[DFT (r2SCAN)] ScMnSi in Pnma: energy of the cheapest swap of two unlike atoms = 1.87 eV
[DFT (r2SCAN)] cubic dimagnesium germanide: energy of the cheapest swap of two unlike atoms = 4.65 eV
[DFT (r2SCAN)] HfZr2N4 in Pnma, elements: metals: energy of the cheapest swap of two unlike atoms = 0.19 eV
[DFT (r2SCAN)] Sr3AlGe2 in C2/m, elements: metals: energy of the cheapest swap of two unlike atoms = 0.53 eV
[DFT (r2SCAN)] Sc8PtAu2 in C2/m: energy of the cheapest swap of two unlike atoms = 0.18 eV
[DFT (r2SCAN)] Fe4Ni in R-3m, elements: metals: energy of the cheapest swap of two unlike atoms = -0.07 eV
[DFT (r2SCAN)] defect chalcopyrite cadmium selenogallate in I-4: energy of the cheapest swap of two unlike atoms = 0.58 eV
[r2SCAN+rVV10] KSnAs in P6_3mc: energy of the cheapest swap of two unlike atoms = 1.18 eV
[DFT (r2SCAN)] Y2MgNi2 in P4/mbm: energy of the cheapest swap of two unlike atoms = 1.09 eV
[r2SCAN+rVV10] Ag2HgGeTe2S2 in C2: energy of the cheapest swap of two unlike atoms = 0.17 eV
[DFT (r2SCAN)] Tm6CoBi2 in P-62m: energy of the cheapest swap of two unlike atoms = 1.80 eV
[r2SCANh] Ga4As3P in P-43m, elements: metals: energy of the cheapest swap of two unlike atoms = 2.91 eV
[r2SCAN+rVV10] Tb2AuSb4 in P-4m2 (remark: another defect is cheaper): energy of the cheapest swap of two unlike atoms = 1.34 eV
[DFT (r2SCAN)] BaYAgSe3 in Cmcm: energy of the cheapest swap of two unlike atoms = 1.97 eV
[r2SCAN+rVV10] CuIn3Se5 in P1: energy of the cheapest swap of two unlike atoms = 0.61 eV
[DFT (r2SCAN)] Co2Ni in Pnma: energy of the cheapest swap of two unlike atoms = 0.09 eV